Task: estimate the r²SCAN result for the recoil ejection of Si from the surface of Si0.5Ge0.5(100)-(2×1) with one H on each dimer atom, then H replaced by F at 6.5 per nm² (kick along the outward normal to the Si atom and not to its ligands, which has 3 Si-F and 1 Si-Ge bonds to the surface or its ligands and lies 0.98 Å below the highest atom, 1.22 nm² cell at 0 K) (remark: Bader's method divides the host's own bonds unreliably).
Answer: Bader charge of the kicked Si (before the kick) 2.53 e and mean Bader charge of the Ge bonded to it (before the kick) -0.15 e